* La3ScO6 (R-3): Boltzmann equation in r²SCAN ratio of coherence conductivity κ_c to total lattice thermal conductivity κ_L at 300 K (BTE with the r2SCAN functional) 7.85 %, κ_L,max/κ_L,min at 300 K (r2SCAN, BTE) 1.14, smallest principal value of the lattice thermal conductivity tensor at 300 K calculated with the r²SCAN functional 4.91 W/m·K, average frequency-normalised phonon linewidth at 300 K (Boltzmann transport, r2SCAN) 2.72 %, direction-averaged lattice contribution to the thermal conductivity at 300 K from Boltzmann transport theory at the r2SCAN level 5.35 W/m·K
* CuHg2BS4 (I-4): Boltzmann equation in r²SCAN ratio of coherence conductivity κ_c to total lattice thermal conductivity κ_L at 300 K (BTE with the r2SCAN functional) 19.00 %, κ_L,max/κ_L,min at 300 K (r2SCAN, BTE) 1.44, worst-direction phonon thermal conductivity k_ph at 300 K (Boltzmann transport, r2SCAN) 0.60 W/m·K, average frequency-normalised phonon linewidth at 300 K (Boltzmann transport, r2SCAN) 5.10 %, Tr(κ_L)/3 (r2SCAN, T = 300 K) 0.78 W/m·K
* Gd2HgS4 (Fd-3m): Boltzmann equation in r²SCAN ratio of coherence conductivity κ_c to total lattice thermal conductivity κ_L at 300 K (BTE with the r2SCAN functional) 14.42 %, average frequency-normalised phonon linewidth at 300 K (Boltzmann transport, r2SCAN) 3.92 %
* Mg4Nb2O9 (P-3c1): Boltzmann equation in r²SCAN ratio of coherence conductivity κ_c to total lattice thermal conductivity κ_L at 300 K (BTE with the r2SCAN functional) 8.22 %, lattice thermal conductivity anisotropy κ_max/κ_min at 300 K (r2SCAN) 1.07, smallest principal value of the lattice thermal conductivity tensor at 300 K calculated with the r²SCAN functional 7.44 W/m·K, r2SCAN average phonon linewidth-to-frequency ratio at 300 K 1.8 %, direction-averaged lattice contribution to the thermal conductivity at 300 K from Boltzmann transport theory at the r2SCAN level 7.61 W/m·K